According to PBE, SnHf3S8 [P-4m2] has a volume per atom of 21.1 A^3/atom.
At the LDA level, HfVO4 [I-4m2] (started as F222) shows a volume per atom of 11.9 A^3/atom.